With rev-vdW-DF2, we obtain for the reaction Ru(CH3)Cp(CO)2* → RuCp(CO)2* + CH3* on Ru(0001) precovered with 10.1 H per nm² (1.59 nm² cell) (remark: the search may have missed a lower arrangement of the layer) a dTS(Ru-C), breaking bond of 2.49 angstrom, a magnitude of the imaginary frequency at the transition state in the rigid-slab approximation of 358 cm^-1, a net Bader charge on the adsorbate in the activated complex of -0.76 e and a change in forward activation energy on including zero-point energy of -0.12 eV.